Computed values

When Ca₂Nb₂O₆F (space group Fd-3m) is calculated with DFT (PBEsol) (remark: the magnetic order is undecided), the maximum local magnetic moment is 0.19 Bohr magnetons, the saturation magnetisation μ_0M_s is 0.08 T, the spin polarization ratio at the Fermi energy (absolute value) is 82 % and the E(lowest non-FM order) − E(FM) is 3 meV per magnetic atom. When Ti2SnO4 (space group Cmmm) is calculated with r2SCAN+U+rVV10 (remark: the magnetic order is undecided), the maximum local magnetic moment is 0.24 Bohr magnetons, the saturation magnetisation μ_0M_s is 0.01 T, the spin polarization ratio at the Fermi energy (absolute value) is 26 % and the E(lowest non-FM order) − E(FM) is 0.0 meV per magnetic atom. When Fe₂Se₃ (space group C2/m) is calculated with r2SCAN+rVV10, the maximum local magnetic moment is 3.18 Bohr magnetons, the saturation magnetisation μ_0M_s is 0.00 T and the E(lowest non-FM order) − E(FM) is -396.2 meV per magnetic atom. We ran r2SCAN+U on Cu₁₅Fe₃Sc₁₆AlSnO₃₈N (space group P3) (remark: the magnetic order is undecided) and found that its maximum local magnetic moment is 3.76 Bohr magnetons, its saturation magnetisation μ_0M_s is 0.06 T and its E(lowest non-FM order) − E(FM) is -330.5 meV per magnetic atom. We ran r2SCAN+rVV10 on Mn₂HgSn (space group C2/m) and found that its maximum local magnetic moment is 4.11 Bohr magnetons, its saturation magnetisation μ_0M_s is 0.00 T, its spin polarization ratio at the Fermi energy (absolute value) is 0.00 % and its E(lowest non-FM order) − E(FM) is -78 meV per magnetic atom. When Pt₃AgO (space group R-3m) is calculated with DFT (r2SCAN) (remark: the magnetic order is undecided), the maximum local magnetic moment is 0.48 Bohr magnetons, the saturation magnetisation μ_0M_s is 0.00 T, the spin polarization ratio at the Fermi energy (absolute value) is 0.00 % and the E(lowest non-FM order) − E(FM) is -2 meV per magnetic atom. When Sc₉B (space group R-3m) is calculated with DFT (r2SCAN) (remark: the magnetic order is undecided), the maximum local magnetic moment is 0.45 Bohr magnetons, the saturation magnetisation μ_0M_s is 0.27 T, the spin polarization ratio at the Fermi energy (absolute value) is 12 % and the E(lowest non-FM order) − E(FM) is 0.0 meV per magnetic atom. When Fe₂RuO₆ (space group P4₂/mnm) is calculated with r2SCAN+U, the maximum local magnetic moment is 3.86 Bohr magnetons, the saturation magnetisation μ_0M_s is 0.00 T, the spin polarization ratio at the Fermi energy (absolute value) is 0.00 % and the E(lowest non-FM order) − E(FM) is -37 meV per magnetic atom. When LuMgCo₂ (space group Pmma) is calculated with DFT (r2SCAN), the maximum local magnetic moment is 1.85 Bohr magnetons, the saturation magnetisation μ_0M_s is 0.52 T, the spin polarization ratio at the Fermi energy (absolute value) is 9 % and the E(lowest non-FM order) − E(FM) is 7 meV per magnetic atom. We ran r2SCAN+U on CuMoO₃ (space group C2/c) and found that its maximum local magnetic moment is 0.99 Bohr magnetons, its saturation magnetisation μ_0M_s is 0.22 T and its spin polarization ratio at the Fermi energy (absolute value) is 100 %. We ran DFT (r2SCAN) on Fe7Co8Sb (space group Pm-3m) and found that its maximum local magnetic moment is 3.16 Bohr magnetons, its saturation magnetisation μ_0M_s is 2.16 T, its spin polarization ratio at the Fermi energy (absolute value) is 21 % and its E(lowest non-FM order) − E(FM) is 142 meV per magnetic atom. When WMnB4 (space group R-3m) is calculated with DFT (r2SCAN), the maximum local magnetic moment is 2.76 Bohr magnetons, the saturation magnetisation μ_0M_s is 0.00 T, the spin polarization ratio at the Fermi energy (absolute value) is 0.00 % and the E(lowest non-FM order) − E(FM) is -82 meV per magnetic atom.